Computed values

r2SCAN predicts that a neutral Si-site vacancy (VSi) in kyanite (Al2O5Si) (space group P-1) (Si-rich chemical potentials, position 2i, (x, y, z) = (0.21, 0.7, 0.07)) has a formation enthalpy of 14.44 eV.
r2SCAN gives a neutral Pb-site vacancy (VPb) in PbPd2Tb2 (space group P4/mbm) (Pb-rich growth conditions) (remark: ends as Pd on Pb's site, 4.8 Å from a vacancy of Pd) a formation enthalpy of 1.84 eV.
r2SCAN predicts that a neutral B-site vacancy (VB) in BCu2InS4 (space group I-4) (B-rich growth conditions) (remark: ends as Cu on B's site beside a vacancy of Cu) has a formation enthalpy of 1.49 eV.
r2SCAN predicts that a neutral Nd vacancy in NaNd(SO4)2 (space group P-1) (Nd-rich) (remark: ends as Na on Nd's site, 4.7 Å from a vacancy of Na) has a formation enthalpy of 15.65 eV.
r2SCAN gives a neutral Y-site vacancy (VY) in MgYZn (space group P-62m) (Y-rich growth conditions) (remark: ends as Zn on Y's site beside a vacancy of Zn) a formation enthalpy of 2.59 eV.
r2SCAN predicts that a neutral Zn vacancy in Na2Zn2O3 (space group P43212) (Zn-rich) (remark: ends as another defect, in which one Na atom has moved into the empty site) has a formation enthalpy of 5.04 eV.
r2SCAN predicts that a neutral Zr-site vacancy (VZr) in NNi2Zr4 (space group Fd-3m) (16c site (0, 0, 0), under Zr-rich conditions) (remark: ends as Ni on Zr's site, 4.6 Å from a vacancy of Ni) has a formation enthalpy of 2.81 eV.
r2SCAN predicts that a neutral C-site vacancy (VC) in 6H-silicon carbide (2b site (1/3, 2/3, 0.04), C-rich conditions) has a formation enthalpy of 4.93 eV.
r2SCAN gives a neutral Mo-site vacancy (VMo) in aluminum molybdate (Al2Mo3O12) (space group Pbcn) (8d (0.15, 0.1, 0.38), Mo-rich chemical potentials) a formation enthalpy of 12.51 eV.
r2SCAN gives a neutral Ge vacancy in Cu2GeS3 (space group Imm2) (Ge-rich) (remark: ends as Cu on Ge's site beside a vacancy of Cu) a formation enthalpy of 1.07 eV.
r2SCAN gives a neutral Cr-site vacancy (VCr) in Cr2Se4Zn (space group Fd-3m) (Cr-rich growth conditions) (remark: ends as Zn on Cr's site, 4.4 Å from a vacancy of Zn) a formation enthalpy of 4.11 eV.
r2SCAN gives a neutral Pr-site vacancy (VPr) in NaO4PrTi (space group P4/nmm) (Pr-rich growth conditions) a formation enthalpy of 12.86 eV.
r2SCAN gives a neutral Bi-site vacancy (VBi) in BiCuO3 (space group Pnma) (Bi-rich growth conditions) (remark: ends as another defect, in which one Cu atom has moved into the empty site) a formation enthalpy of 6.21 eV.
r2SCAN predicts that a neutral Zr-site vacancy (VZr) in La2MnS6Zr (space group P2_1/c) (Zr-rich growth conditions) (remark: ends as Mn on Zr's site, 4.8 Å from a vacancy of Mn) has a formation enthalpy of 6.51 eV.
r2SCAN+rVV10 predicts that a neutral Ga-site vacancy (VGa) in Be2CuGaTe4 (space group I-42m) (Ga-rich growth conditions) (remark: ends as Be on Ga's site beside a vacancy of Be) has a formation enthalpy of 1.96 eV.
r2SCAN gives a neutral Ti vacancy in Ti5Al2C3 (space group R-3m) (site 6c at 0 0 0.28, Ti-rich) (remark: ends as Al on Ti's site beside a vacancy of Al) a formation enthalpy of 4.45 eV.